DFT results

Task: estimate the r2SCAN result for the Zn-H pair (Zn on Cu's site and interstitial H) in Cu [Fm-3m] (108-site supercell).
Answer: pair separation r(Zn–H) for the most stable structure identified 3.10 Å